DFT results

DFT (LDA) predicts that AgAlSe4Zn2 in I-42m, no. 121 has an effective mass of electrons of 0.10 m_e.

PBEsol+D3(BJ) predicts that ordered CdS0.75Te0.25 in Pmn21, no. 31 has an effective mass of electrons of 0.11 m_e.